With GGA-PBEsol, we obtain for GaIn6SbAs6 (R3m) (at a pressure of 0.5 GPa) a V/N of 28.0 Å³/atom.

With GGA-PBE, we obtain for NbZrN2 (P4/mmm) a V/N of 11.5 Å³/atom.